4H-silicon carbide, Na on the C site (Na_C), 4H crystal, +3 charged defects at 1E20 cm^-3, Na relaxes away from the C h-site, interstitial-like with an adjacent vacancy, no scattering by free electrons or holes by HSE06 (partly with r2SCAN force constants) + T-matrix and Boltzmann transport (remark: the same calculation in r2SCAN missed its lab check on dopants that give free carriers; from a small supercell, whose images affect the defect strongly) => mean phonon-defect scattering rate from the mass change alone (2 THz) 0.011 ns⁻¹, mean phonon-defect scattering rate from the mass change alone (3 THz) 0.058 ns⁻¹, mean phonon-defect scattering rate from the mass change alone (4 THz) 0.19 ns⁻¹, mean phonon-defect scattering rate from the mass change alone (6 THz) 1.2 ns⁻¹, mean phonon-defect scattering rate from the mass change alone (8 THz) 7.3 ns⁻¹, mean phonon-defect scattering rate from the mass change alone (12 THz) 6.1 ns⁻¹
D022 NbPd3 (space group I4/mmm), r2SCAN structure by LAK + Boltzmann transport with a constant relaxation time (remark: the same calculation in r2SCAN missed its lab check on Hall coefficients for a constant mean free path) => ordinary weak-field Hall coefficient at 295 K (negative if electron-like) (field along a) 2.98 ×10⁻¹⁰ m³/C, ordinary weak-field Hall coefficient at 295 K (negative if electron-like) (field along c) 4.33 ×10⁻¹⁰ m³/C, ordinary weak-field Hall coefficient at 295 K (negative if electron-like) (averaged over directions) 3.43 ×10⁻¹⁰ m³/C
amorphous SiO2 film surface with an areal OH density of 4.1/nm², (cyclopentadienyl)tris(dimethylamido)hafnium adsorbed on a full inhibitor layer of 1,2,4-triazole (bound by triazole + OH* → C2H2N3* + H2O; 3.4 per nm²), supercell area 1.45 nm², p_gas = 10 Pa by transition-state theory on ωB97M-V//r2SCAN+rVV10 (remark: not checked against measurements; one patch of a glass that a learned potential made; the slab has a lower form; with estimated vibrations) => log10 of the equilibrium fractional coverage by the intact molecule, ignoring reactions (250 °C) -6.2
bare TiN(100) surface, ordered monolayer of the sulfonic acid C12H26O3S (R-SO3H → RSO3* + ½ H2, R = dodecyl), grafting density 4.48 molecules/nm², 2 per simulation cell by r2SCAN+rVV10 on rev-vdW-DF2 geometries (remark: not checked against measurements) => reaction energy per molecule (from the uncoated surface and the gas, negative if favourable) -3.92 eV, work function of the uncoated surface 2.78 eV
a-InGaZnO (In:Ga:Zn = 3:2:1), In atom (bonded to 6 O at 2.08 to 2.45 Å), quenched sample no. 1, free of defects by r2SCAN with semicore states (remark: such values missed their lab check, which had only other elements; a learned potential made the glass) => quadrupole coupling C_Q of ¹¹⁵In 126 MHz
atomic N adsorbed on bare Cu(100), coverage 0.99 per nm² by RPBE => shortest bond from adsorbate N to surface Cu 1.93 Å
H_i in a-In-Ga-Zn-O (In:Ga:Zn = 2:1:3), 162-atom supercell, sample 7 by HSE06 (relaxed in HSE06) (remark: a learned potential made the glass; not checked against measurements; the RPA puts such levels lower in energy) => transition level below conduction band (+1/-1, between each charge's most stable site, counting only the hydride at -1) -0.78 eV, transition level below conduction band (+1/-1, between each charge's most stable site) -0.13 eV
P42/nmc tetragonal ZrO2, Ga on 12.5% of cation sites, compensating O vacancies on 3.12% of O sites, in-plane lattice fixed to the polar phase's (001) plane at 0% biaxial strain, most stable orientation of this phase, one Zr28Ga4O62 special quasirandom structure by r2SCAN meta-GGA (remark: the same calculation in r2SCAN+rVV10 missed its lab check; the tetragonal cell is distorted, and is tetragonal only on average) => mean static permittivity (at fixed strain) 30.5, static permittivity normal to the film (at fixed strain, with its fourfold axis in the film's plane) 35.5, lowest principal static permittivity (at fixed strain) 21.8, middle principal static permittivity (at fixed strain) 32.9, highest principal static permittivity (at fixed strain) 36.7
gas-phase reaction Fe(dmbd)(CO)3 → Fe(dmbd)(CO)2 + CO, dmbd: 2,3-dimethylbutadiene by a collision-limit estimate on r2SCAN-D4//PBE0-D3(BJ) (remark: not checked against measurements; a ground state's spin is unsure) => log10 of an upper bound on the high-pressure rate constant in s⁻¹ (200 °C) -5.2, log10 of an upper bound on the high-pressure rate constant in s⁻¹ (300 °C) -0.9, log10 of an upper bound on the high-pressure rate constant in s⁻¹ (400 °C) 2.1
H2O on acac-precovered Ru(10-15) (1.8 acac/nm²), 1.69 nm² cell, acac: acetylacetonate by r2SCAN+rVV10//rev-vdW-DF2 (remark: the same calculation in rev-vdW-DF2 missed its lab check on clean surfaces) => adsorption energy (negative if bound) -1.35 eV
Pb-doped monoclinic ZrO2 (P21/c) with Pb on 6.25% of cation sites and charge-compensating vacancies on 3.12% of O sites, σ = 0, single SQS configuration, Zr30Pb2O62 by r2SCAN+rVV10 (remark: not checked against measurements) => computed band gap (counting any defect levels) 3.26 eV
P42/nmc tetragonal Hf0.5Zr0.5O2, Mg on 6.25% of cation sites, compensating O vacancies on 3.12% of O sites, in-plane lattice fixed to the polar phase's (111) plane at +2% biaxial strain, most stable orientation of this phase, one Hf15Zr15Mg2O62 special quasirandom structure by r2SCAN+rVV10 (remark: this method missed its lab check; the tetragonal cell is distorted, and is tetragonal only on average) => mean static permittivity (at fixed strain) 27.7, static permittivity normal to the film (at fixed strain, with its fourfold axis at about 55° to the film's normal) 23.5, lowest principal static permittivity (at fixed strain) 20.3, middle principal static permittivity (at fixed strain) 29.4, highest principal static permittivity (at fixed strain) 33.5